Computed values

rev-vdW-DF2 gives the band of the O-H stretch of OH bonded to Si (one mode per cell) at the reacting site after the step O-H* + SiMe3Cl → O-SiMe2Cl* + CH4 on low-cristobalite SiO<sub>2</sub>(101) (single-silanol coverage: 4.9 nm⁻²) (A<sub>cell</sub> = 1.6 nm²) (remark: such values missed their lab check in r2SCAN+rVV10; the product may have lower forms) a harmonic wavenumber of 3642 cm-1.
PBEsol predicts that the band of the bend of SiH bonded to three Si (10 modes per cell) at the reacting site before the step Si-H* + MoCl5 → Si-MoCl4* + HCl on hydrogen-terminated silicon (100)-(2×1) with one hydrogen atom at each end of every dimer (A<sub>cell</sub> = 1.2 nm²) has a harmonic wavenumber (intensity-weighted mean) of 585 cm-1.
PBEsol gives the band of the bend of OH bonded to two Hf (the lower in wavenumber of 2 such; 3 modes per cell) at the reacting site before the step O-H* + HfI4 → O-HfI3* + HI on hydroxylated monoclinic HfO<sub>2</sub>(-111) slab carrying 2.3 bridging and 2.3 terminal OH groups per square nanometer (A<sub>cell</sub> = 1.3 nm²) (remark: such values missed their lab check in r2SCAN+rVV10) a harmonic wavenumber (intensity-weighted mean) of 1023 cm-1.
PBEsol at r²SCAN's lattice gives B on Si's site next to P on Si's site in beta-Si3N4 (P63/m) (charge 0, C1 symmetry, local vibrational mode: the 2nd highest of 6, mostly of atoms other than the defect's P and B, in a phonon gap) (remark: its lab check passed, but had no case like this) a harmonic wavenumber of 817 cm-1.
ωB97X-D3(BJ) predicts that gaseous RuOI⁺ (singlet, cation of: iodooxoruthenium) (remark: a ground state's spin is unsure) has a harmonic wavenumber (mode 1 of 3 in ascending order) of 106 cm-1, a harmonic wavenumber (mode 2 of 3 in ascending order) of 287 cm-1 and a harmonic wavenumber (mode 3 of 3 in ascending order) of 1092 cm-1.
rev-vdW-DF2 gives the band of the Ge-H stretch of GeH bonded to two Ge (one mode per cell) at the reacting site after the step GeH3* → GeH* + H2(g) (at the two atoms of one dimer (Ge-GeH3 and Ge-H)) on otherwise hydrogen-saturated 2×1 germanium (001) surface (A<sub>cell</sub> = 2.6 nm²) (remark: the product may have lower forms) a harmonic wavenumber of 1710 cm-1.
HSE06 at r²SCAN's lattice gives the H<sub>i</sub>-Mg<sub>Ga</sub> complex in GaN (gallium nitride) (charge 0, Cs symmetry, local vibrational mode: the 3rd highest of 4, a bend or wag of H across its bond to N) a harmonic wavenumber of 1001 cm-1.
RPBE at r²SCAN's lattice predicts that the H<sub>i</sub>-C<sub>i</sub> complex in 4H-silicon carbide (4H polytype, charge 0, Cs symmetry, local vibrational mode: the 3rd highest of 7, shared by the defect's C and H) has a harmonic wavenumber of 1369 cm-1.